Calculated properties

According to PET-OMAD-S (machine-learned potential), Mg2Cd3Se5 (R-3m) (+1.8% shear strain between [1-100] and [11-20]) has a strain energy per atom of 0.740 meV atom⁻¹ and a shear stress of 0.611 GPa.
According to r2SCAN+D4, KInO2 (P63/mmc) (+2% biaxial strain in the (11-20) plane, other dimensions held) has a strain energy per atom of 8.021 meV atom⁻¹ and an average in-plane stress (tensile positive) of 4.261 GPa.
According to r2SCAN+SOC, Rb3TlCl4 (I4/mmm) (+3% biaxial strain in the (100) plane, other dimensions held) has a strain energy per atom of 8.405 meV atom⁻¹ and an average in-plane stress (tensile positive) of 1.155 GPa.
According to rev-vdW-DF2, hexagonal SiC (P-6m2) (-3% [0001] uniaxial strain, lateral dimensions fixed) has a strain energy per atom of 1.572 meV atom⁻¹ and a uniaxial normal stress (compression negative) of -1.113 GPa.
At the LDA level, rhombohedral Cs<sub>3</sub>PS<sub>3</sub> (R3m) (+1.5% [1-100] uniaxial strain, lateral dimensions fixed) shows a strain energy per atom of 0.461 meV atom⁻¹ and a uniaxial normal stress (compression negative) of 0.398 GPa.
According to vdW-DF, rhombohedral Na<sub>2</sub>LiRhCl<sub>6</sub> (R3) (+1.6% [0001] uniaxial strain, lateral dimensions fixed) has a strain energy per atom of 0.507 meV atom⁻¹ and a uniaxial normal stress (compression negative) of 0.403 GPa.
At the optPBE-vdW level, zinc-blende BeS (F-43m) (-0.5% equibiaxial strain in (111)) shows a strain energy per atom of 0.553 meV atom⁻¹ and an average in-plane stress (tensile positive) of -1.149 GPa.
According to rVV10, α-SnSe (+1.6% [100] uniaxial strain) has a strain energy per atom of 0.971 meV atom⁻¹ and a uniaxial normal stress (compression negative) of 0.666 GPa.
At the SevenNet-l3i5+D3(BJ) (machine-learned potential) level, α-Bi<sub>2</sub>SeO<sub>5</sub> (Aem2) ((001) in-plane biaxial strain of +4.5%, no out-of-plane cell relaxation) shows a strain energy per atom of 15.17 meV atom⁻¹ and an average in-plane stress (tensile positive) of 2.817 GPa.
According to r2SCAN+rVV10, tetragonal W<sub>2</sub>SO<sub>5</sub> (P4mm) (+1.5% equibiaxial strain in (110)) (remark: doubtful: it relaxed to a cell whose proportions differ from the given one's by over 8%) has a strain energy per atom of 5.353 meV atom⁻¹ and an average in-plane stress (tensile positive) of 3.174 GPa.
At the optB88-vdW level, trigonal InAl<sub>2</sub>N<sub>3</sub> (P-3m1) (+1.6% [11-20] uniaxial strain) shows a strain energy per atom of 2.665 meV atom⁻¹ and a uniaxial normal stress (compression negative) of 5.438 GPa.
At the PET-OMAD-S (machine-learned potential) level, tetragonal BiCuSeO (P4/nmm) ((001) in-plane biaxial strain of +1.5%, no out-of-plane cell relaxation) shows a strain energy per atom of 4.815 meV atom⁻¹ and an average in-plane stress (tensile positive) of 2.932 GPa.
According to PET-OMat-S (machine-learned potential), tetragonal Ga<sub>4</sub>Al<sub>2</sub>P<sub>3</sub>As<sub>3</sub> (P-4m2) (+4.5% [100] uniaxial strain, lateral dimensions fixed) has a strain energy per atom of 17.46 meV atom⁻¹ and a uniaxial normal stress (compression negative) of 5.383 GPa.
At the HSE06+D3(BJ) level, hexagonal Sb<sub>2</sub>Te (P-3m1) (+1.6% [1-100] uniaxial strain, lateral dimensions fixed) shows a strain energy per atom of 2.279 meV atom⁻¹ and a uniaxial normal stress (compression negative) of 1.562 GPa.
According to GGA-PBEsol, cubic Sr<sub>2</sub>AlAsO<sub>6</sub> (Fm-3m) (+1% [111] uniaxial strain) has a strain energy per atom of 1.131 meV atom⁻¹ and a uniaxial normal stress (compression negative) of 3.598 GPa.
At the r2SCAN+D3(BJ)+SOC level, orthorhombic Sr<sub>2</sub>Bi<sub>2</sub>O<sub>7</sub> (Imma) (-2.4% [001] uniaxial strain) shows a strain energy per atom of 4.604 meV atom⁻¹ and a uniaxial normal stress (compression negative) of -4.120 GPa.